Crystal, Symmetry, System, Method, Remark, Result
Pt, Fm-3m, Rh on Pt's site at the coherent twin boundary on (111), DFT (r2SCAN), -, rhodium Bader net charge at the nearest site to the fault plane 0.30 e; nearest-neighbour distance of Rh at the site closest to the fault plane 2.771 angstrom; Bader charge on Rh in the bulk-like region far from the fault 0.30 e; nearest-neighbor distance of Rh far from the fault 2.766 angstrom; relaxation volume far from the fault -1.3 Å3
Rh atom inserted into amorphous Al2SiO5, -, "charge -1, mean over cells' lowest sites", DFT (r2SCAN), a learned potential made the glass, Q_B(Rh) -0.66 e; total magnetic moment 0.0 μB
Rh atom inserted into amorphous La2O3, -, "charge +1, mean over cells", DFT (r2SCAN), a learned potential made the glass, QTAIM charge of Rh at the start of migration 0.43 e; initial-state total magnetic moment for migration 0.0 μB; d_NN(Rh) in the initial state of migration 2.06 angstrom; E_strain of the glass (initial state of migration) -0.08 eV
CW2, #162, "rhodium diffusing by the vacancy mechanism, on W's site, paired with a vacancy of W", DFT (r2SCAN), -, net Bader charge of the Rh atom in the transition state -0.25 e; transition-state rhodium magnetic moment 0 μB; defect relaxation volume in the saddle-point configuration -4.0 Å3; shortest Rh-C interatomic distance at the saddle point 2.13 angstrom; shortest Rh-W interatomic distance at the saddle point 2.66 angstrom
Si2Ta, #180, "rhodium diffusing by the vacancy mechanism, on Ta's site, paired with a vacancy of Ta", DFT (r2SCAN), -, net Bader charge of the Rh atom in the transition state -0.76 e; transition-state rhodium magnetic moment 0 μB; defect relaxation volume in the saddle-point configuration 1.0 Å3; shortest Rh-Si interatomic distance at the saddle point 2.51 angstrom; shortest Rh-Ta interatomic distance at the saddle point 3.04 angstrom
NZr, #225, "rhodium diffusing by the vacancy mechanism, on N's site, paired with a vacancy of N", DFT (r2SCAN), -, "Q_Bader(Rh), lowest-energy state -1.81 e; m_Rh, lowest-energy state 0 μB; relaxation volume in the lowest-energy state 15.1 Å3; shortest Rh–Zr interatomic distance in the most stable configuration 2.46 angstrom"